First-principles data

Li4H3 (space group P-3m1) by r2SCAN+rVV10 → net magnetic moment 0.00 μB/atom
CuTiS2 (space group R3m) by r2SCAN+rVV10 → net magnetic moment 0.00 μB/atom
KNb3O7 (space group I-4m2) by r²SCAN → density 5.28 g/cm³, energy above competing phases 48 meV/atom, cohesive energy 6.38 eV/atom, states at Fermi level 0.15 per eV per atom
C54 NbSi2 (space group Fddd) by r2SCAN+rVV10 → width of the hyperbolic range of photon energy 0.00 eV, chroma C* 2, lightness L* 77, redness a* 1, yellowness b* 1, least plasma energy over polarisations 3.17 eV